Computed values

## one Zr atom filling a single Si vacancy in the uppermost plane of the Ni/Si-terminated NiSi (010) facet, axes chosen so that b < a < c
RPBE on rescaled rev-vdW-DF2 geometries results
remark: the same calculation in rev-vdW-DF2 missed its lab check on pure metals
E_sub (Zr replacing Si, solid Zr and Si as references): -0.32 eV
ΔE_seg (this site minus the equivalent site at 5.0 Å depth): -1.23 eV

## S/1T-PtS2 monolayer (single adatom)
transition-state theory on rev-vdW-DF2 results
remark: the same calculation in r2SCAN+rVV10 missed its lab check on barriers; the prefactor is assumed, and may be tenfold off
adatom hop rate per path along the easy diffusion direction at 25 °C: 1.1e-09 s⁻¹
adatom hop rate per path along the easy diffusion direction at 100 °C: 3.2e-05 s⁻¹
adatom hop rate per path along the easy diffusion direction at 250 °C: 4.4 s⁻¹
adatom hop rate per path along the easy diffusion direction at 400 °C: 3200 s⁻¹

## BN (F-43m), nitrogen-on-boron antisite defect (N_B), charge -1, spin 1/2, about Cs symmetry, nucleus: N with 2 N at 1.43 Å, part of the defect, 1.9 Å from the atom with the most spin
DD-PBE0 on HSE06 geometries results
isotropic part of the nitrogen-14 hyperfine tensor: 293 MHz
¹⁴N anisotropic hyperfine constant b (A∥ = a + 2b): 18.6 MHz
¹⁴N nuclear quadrupole coupling constant: -8.70 MHz
N↑ − N↓ in the atom's Voronoi cell: 0.404 electrons

## AlN (hexagonal, P63mc) with 2.78% Te occupancy on the N site (1.3×10²¹ cm⁻³), periodic array of neutral dopants, undoped r2SCAN lattice, site symmetry m, no SOC
DFT-r2SCAN results
remark: not checked against measurements; the valence band edge is ill-defined
ΔE on doping, lowest split VBM level (minority spin): -0.251 eV
spectral weight of the lowest VBM-derived level (minority spin): 61 %
doping-induced valence-band-edge shift ΔEv for the second-lowest split component (minority spin): 0.490 eV
spectral weight of the second-lowest VBM-derived level (minority spin): 33 %

## single In adatom at a close-packed step of Mo(110)
r2SCAN+rVV10 results
remark: the slab's magnetism may be an artefact
nearest-neighbour distance to Mo at the foot of the step: 2.83 angstrom
QTAIM charge at the foot of the step: -0.06 e
magnitude of the Hirshfeld spin moment at the step's foot: 0.00 μB

## dimerized Ge(100) (2×1) with a single H chemisorbed on every dimer atom, recoil ejection of H from the surface, outward normal impulse on an outermost hydrogen atom bound to 1 surface germanium atom, 1.28 nm² simulation cell at 0 K
DFT-r2SCAN results
remark: Bader's method divides the host's own bonds unreliably
mean Bader charge on the bonded Ge neighbors before the kick: 0.28 e

## initially bare RuAl(110), after adsorbing 12.0 Cl per nm², removal of one surface atom as Ru(g), 1.00 nm² cell
rev-vdW-DF2//r2SCAN+rVV10 results
remark: not checked against measurements; a rebuilt layer, which a real surface needn't reach; an upper bound; r2SCAN+rVV10's magnetism here may be an artefact
energy cost of removal at the easiest site found, with any ligands abstracted from the surface: 8.52 eV

## non-crystalline In–Ga–Zn oxide with [In]:[Ga]:[Zn] = 3:2:1, In atom (with a share of the trapped electrons; neighbours O at 2.17, 2.19, 2.19 and 2.36 Å; nearest metal In at 2.88 Å; 2.01 Å from the defect) at an O vacancy holding one H (charge -1; as H on metal; the missing O was bonded to 3 In; nearest metals In at 1.9 Å, In at 2.0 Å, In at 2.4 Å, In at 3.0 Å and Ga at 3.5 Å)
LAK ΔSCF on r2SCAN geometries results
remark: not checked against measurements; a learned potential made the glass; metals trap two of the electrons, and in HSE06 such forms are almost never as stable as charge +1; without the cell's charged background, about 0.2 eV higher per unit of positive charge
In 3d BE shift vs. mean In BE of the defect-free film: -0.22 eV

## gas-phase abstraction Co(Me-amd)2 + OH → Co(CH3NC(CH2)NCH3)(Me-amd) + H2O, Me-amd: N,N'-dimethylacetamidinate
PW6B95-D3(BJ)//ωB97X-D3(BJ) results
remark: the same calculation in ωB97M-V missed its lab check on activation energies
activation enthalpy at 298 K (from separated reactants, quintet path): -42.5 kJ/mol

## hydroxylated monoclinic ZrO2 (001) facet with 7.5 μ-OH groups per nm², N atom (in C9H24N3Zr; bonded to 2 C and Zr, and to Zr of the surface) of the adsorbed product of the step O-H* + Zr(NEtMe)4 → O-Zr(NEtMe)3* + HNEtMe, θ = 0.93 nm⁻²
r2SCAN on r2SCAN+rVV10 geometries results
remark: the product may have lower forms
ground-state Bader charge of N: -1.30 e
final-state Bader charge of N, including the core-hole charge: -1.21 e
change in adsorbate Bader electron population from the ground state to the core-hole state (overestimates electron transfer): 0.21

## non-crystalline Ga-Zn oxide of metal composition Ga:Zn = 2:1, O atom (bonded to 2 Ga and 1 Zn; 3.13 Å from the defect) at interstitial H (charge -1; as a hydroxyl; nearest metals Ga at 2.3 Å, Zn at 2.5 Å, Ga at 2.7 Å, Zn at 2.8 Å and Ga at 2.9 Å)
DFT-r2SCAN results
remark: not checked against measurements; a learned potential made the glass; metals trap two of the electrons; without the cell's charged background, about 0.2 eV higher per unit of positive charge; with the core hole its sign may differ
O 1s binding energy shift in the initial-state approximation, relative to the O mean in the pristine film: 0.22 eV
initial-state contribution to the O 1s binding energy shift, referenced to the same atom with no defect present: 0.59 eV

## TaN (P-6m2), isolated 0.72 nm thick (0001) slab, ordered array of 6.7 fluorine adatoms per nm² on the upper face of 5 atomic layers ending in tantalum on both sides
DFT-r2SCAN results
remark: not checked against measurements; magnetic here, unlike the bulk, perhaps spuriously; not relaxed again in its lowest spin state
adsorption energy per F atom relative to ½ F2 (negative = bound, no ZPE): -5.24 eV

## non-crystalline InGaZnO4 formed by cooling at 270 kelvin per picosecond, O atom (bonded to 3 In and 1 Ga; 3.01 Å from the defect) at an O vacancy with one H 3.6 Å away (charge -1; as H on metal; the missing O was bonded to 2 In and 1 Ga; the metals nearest to the vacant site are Zn at 1.5 Å, In at 1.9 Å, Zn at 2.1 Å, Zn at 2.6 Å and Ga at 3.0 Å)
DFT-r2SCAN results
remark: such values missed their lab check; a learned potential made the glass; metals trap two of the electrons, and in HSE06 such forms are almost never as stable as charge +1; includes a lasting rearrangement of the glass
electric quadrupole coupling constant C_Q of the O-17 nucleus: 2.07 MHz
asymmetry parameter η of the electric field gradient tensor: 0.78

## α-cristobalite SiO2(101) with 4.9 single silanols per nm², band of the Si-O stretch of OH bonded to Ru and Si (one mode per cell) at the reacting site after the step O-Ru(C5H5)(CO)2* + H2O → O-Ru(OH)(CO)2* + CpH (earlier: RuCpEt(CO)2 binds at O-H and loses Et as C2H6), 1.6 nm² cell
r2SCAN+rVV10 results
remark: the product may have lower forms
average length of the stretching bonds: 1.675 angstrom
longitudinal Cartesian force constant between the bonded atoms: 18.6 eV/Å²

## Si, defect pair of carbon on a lattice site and bismuth on a lattice site (C_Si–Bi_Si), global-minimum configuration found for each charge state
DD-r2SCAN results
algebraically smallest eigenvalue of Pij, the elastic dipole tensor, in the 0 charge state (positive if the crystal expands): -7.7 eV
intermediate eigenvalue of the elastic dipole tensor in charge state 0 (positive for lattice expansion): -7.7 eV
maximum eigenvalue of the elastic dipole tensor Pij for q = 0 (positive = expansive): 4.3 eV

## NbB2 (P6/mmm), migration of the titanium interstitial
RPBE on r2SCAN geometries results
remark: not checked against measurements
migration barrier within the (001) plane: 1.20 eV
3D migration barrier: 1.44 eV
solution energy at the highest saddle point, relative to bulk Ti: 10.28 eV
ΔE (true interstitial − most stable form, on a host atom's site): 0.61 eV
activation energy for migration as a true interstitial, with no stop on a host atom's site: 0.65 eV

## CoSi2 (Fm-3m), cubic fluorite, shear plane (110), shear direction [001], all other σij = 0
RPBE results
remark: the same calculation in r2SCAN missed its lab check; in r2SCAN an instability sets in before the peak
ideal shear strength (ISS) taken as the first peak in true stress: 18.5 GPa

## amorphous In-Ga-Zn oxide (In:Ga:Zn = 1:3:2), 24 Zn atoms, defect-free, quenched sample 6
DFT-r2SCAN results
remark: not checked against measurements; a learned potential made the glass
average initial-state Zn 1s binding energy shift of the 15 atoms coordinated by 4 O, relative to the average over all Zn atoms: 0.01 eV
average initial-state Zn 1s binding energy shift of the 9 atoms coordinated by 5 O, relative to the average over all Zn atoms: -0.02 eV

## Ti2CN (I4_1/amd), iridium diffusion via vacancies, ordered alloy, substitutional on the Ti site, paired with a Ti vacancy
PBEsol on r2SCAN geometries results
remark: not checked against measurements
impurity–vacancy binding energy (positive if attractive): 0.40 eV

## SnS2 (P-3m1), 1T polytype, in tension along [10-10], other stresses relaxed
r2SCAN+rVV10 results
remark: past the first instability in r2SCAN+rVV10
tensile Cauchy stress σ at a strain of 15%: 10.6 GPa
tensile Cauchy stress σ at a strain of 17.5%: 10.7 GPa
tensile Cauchy stress σ at a strain of 18.8%: 10.6 GPa
tensile Cauchy stress σ at a strain of 20%: 10.3 GPa

## bare (001)-oriented monoclinic HfO2 surface, ordered monolayer of the thiol C11H22S (R-SH → RS* + H*, R = undec-10-enyl, H* on a surface anion), packing density 3.79 molecules/nm², 1 per supercell
r2SCAN+rVV10 on rev-vdW-DF2 geometries results
remark: this kind of calculation missed its lab check; such changes were mostly too negative; the surface may rebuild to a lower form
Φ_coated − Φ_uncoated (step in E_vac at zero band bending): -0.16 eV

## non-crystalline In–Ga–Zn oxide with [In]:[Ga]:[Zn] = 2:1:3, O atom (bonded to 2 In and 2 Zn at 1.97 to 2.28 Å), pristine, quenched model 6
LAK on r2SCAN geometries results
remark: such values missed their lab check; a learned potential made the glass
electric quadrupole coupling constant C_Q of the O-17 nucleus: 2.48 MHz

## Ru(dmpd)2 adsorbed on Ru(0001) precovered with 5.0 O per nm², 1.59 nm² cell, dmpd: 2,4-dimethylpentadienyl
optB88-vdW//rev-vdW-DF2 results
remark: the same calculation in rev-vdW-DF2 missed its lab check on clean surfaces
adsorption energy (negative values indicate binding): -1.28 eV
ΔΔE_ads vs. clean surface (positive = weaker binding): 0.13 eV

## polar orthorhombic (Pca21) Hf0.5Zr0.5O2, (101) film at +2% biaxial strain, one quasi-random Hf16Zr16O64 cell, uniform polarization reversal with the polar and spacer layers swapping roles
DFT-r2SCAN results
remark: not checked against measurements
c-axis spontaneous polarization, half the polarization change on switching: 45.7 μC cm⁻²

## hexagonal La2O3 (P-3m1), carbon on the lanthanum site (C_La), spin state with total moment 1 μB for defect charge -2 and 2 μB for defect charge -3, metastable form of the defect at charge -3
DD-r2SCAN results
remark: it has rearranged away from the named sites; one charge is never the lowest (negative U); the same atoms are lower as another defect; from an extrapolated curve; such values missed their lab check
reorganization energy in charge state -3, from the optimized geometry of charge state -2: 1.00 eV

## near-interface N dangling bond back-bonded to two Si for Si3N4 on Si(001), 3.3 Å from interface 2 on the amorphous Si3N4 side
TASK results
remark: one site in one model; one charge is only metastable; the same calculation in HSE06 missed its lab check
thermodynamic transition level ε(+1/0) relative to the Si valence band maximum: -1.48 eV

## Si-Si bond oxidation by H2O2 in water (silicon cluster model Si(OH)3-SiH2F), 3 additional explicit water molecules, 1 M etchant, stepwise oxidation
r2SCAN-D4/SMD//B3LYP-D4 results
remark: this method missed its lab check; the change with temperature is unreliable
log10 of the reaction rate per bond in 1/s from the Eyring equation at 80 °C with 1 M etchant: 6.9

## gas-phase dissociative electron attachment e⁻ + Y(OH)(OEt)2 → Y(OH)(OEt) + OEt⁻
r2SCAN-D4//ωB97X-D3(BJ) results
remark: not checked against measurements
thermodynamic threshold energy at 0 K: 2.99 eV

## non-crystalline In–Ga–Zn oxide with [In]:[Ga]:[Zn] = 4:1:1, metal atom (of those within 4 Å) whose 1s level changes most at an O vacancy (charge +2)
HSE06 ΔSCF on r2SCAN geometries results
remark: not checked against measurements; a learned potential made the glass; without the cell's charged background, about 0.2 eV higher per unit of positive charge; most sites include a lasting rearrangement of the glass
site-averaged In 3d CLS (22 In sites, site BE minus mean In BE in the defect-free film): 0.47 eV
minimum In 3d core-level binding-energy shift over 22 In sites (relative to the In mean in the defect-free film): -0.66 eV
ΔBE(In 3d) relative to the In mean in the defect-free film (max of 22 In sites): 0.96 eV

## non-crystalline HfO2 layer over a non-crystalline InGaZnO4 underlayer, Hf atom (bonded to 6 O at 1.98 to 2.34 Å; 2.3 Å from the defect's centre; 0.8 Å into the amorphous HfO2 from the interface) at an O vacancy (charge 0; 1.9 Å into the amorphous HfO2 from the interface) in a stack
HSE06 ΔSCF results
remark: atoms' shifts narrowly missed their lab check; one small model of the interface; includes a wider rearrangement of the stack; atoms move off their sites; the carrier is trapped on other atoms nearby; the frozen core made Hf's shifts 21% too large in test molecules
defect-induced shift in the Hf 4f binding energy of the same atom: -0.23 eV

## Nb (Im-3m), Pt on Nb's site at the 1/2⟨111⟩ edge dislocation, Burgers vector 1/2⟨111⟩, line along ⟨112⟩, glide plane (110), one defect per 8.0 Å of line
DFT-PBEsol results
Pt nearest-neighbour distance in bulk: 2.83 angstrom
net charge on the platinum atom from Löwdin population analysis, in the bulk: 0.39 e

## bilayer of PtSSe (S-Pt-Se from the bottom) on GaS midway between AbbA BaC and AbbA CbA stacking, registry given bottom first, anions in caps, strained to a shared lattice constant a
HSE06-D3(BJ) on r2SCAN+rVV10 geometries results
remark: not checked against measurements; sensitive to the layer spacing, which this method didn't relax
ΔE vs. AbbA BaC stacking: 17.53 meV per unit cell